indium gallium aluminum phosphide InGaAl₄P₆ in P3m1, (0001) in-plane biaxial strain of -2%
functional: LDA
calculated band gap: 0.79 eV

Cu₂ZnPbS₂Se₂ in Fmm2
functional: PET-OMat-S (machine-learned potential)
energy of formation: -0.35 eV per atom

W2Ru3Al3 in P-6m2, on the lattice of W2Ru3Ir3
functional: r2SCAN
mean distance to the nearest neighbour: 2.695 Å
mean distance from the Al site to its 12 nearest neighbours: 2.721 Å

YPdAs in P-6m2
functional: PET-OMat-S (machine-learned potential)
volume: 20.4 Å³ per atom

aluminum carbide Al₂C in P6₃/mmc
functional: r2SCAN
lattice constant a: 3.121 Å
lattice constant c: 9.332 Å
density: 2.783 g/cm³
mean distance to the nearest neighbour: 2.072 Å

half-Heusler HfRhBi
functional: HSE06
calculated band gap: 0.76 eV

K2InBr5 in C2
functional: HSE06
lattice constant a: 14.19 Å
lattice constant b: 6.738 Å
lattice constant c: 8.457 Å
density: 2.947 g/cm³
mean distance to the nearest neighbour: 2.796 Å
β of the conventional cell: 124.4 °

Mn₈CN in Fm-3m
functional: HSE06
net moment: 3.18 μB per atom

InAl₇N₅As₂P in Pm
functional: r2SCAN
density: 3.904 g/cm³
mean distance to the nearest neighbour: 2.023 Å
lattice constant a: 6.017 Å
lattice constant b: 3.481 Å
lattice constant c: 11.26 Å
β of the conventional cell: 90.81 °

PbCd₃S₂Te₂ in P3m1
functional: r2SCAN
energy of formation: -0.55 eV per atom

WNbC2 in Pmm2
functional: MACE-MPA-0 (machine-learned potential)
remark: without LO-TO splitting
top optical phonon: 567 cm⁻¹

KAlSiO4 in I-4
functional: r2SCAN+D4
hole mass (harmonic mean over directions): 2.460 m_e

V3TaN in Pm-3m
functional: PBEsol
bulk modulus: 248 GPa

AgCu2I4 in I-4
functional: HSE06
remark: without LO-TO splitting
top optical phonon: 152 cm⁻¹

molybdenum niobium oxide MoNbO₄ in P-42₁m
functional: r2SCAN
calculated band gap: 0.00 eV

intermetallic AgCu₅ in R32
functional: HSE06
calculated band gap: 0.00 eV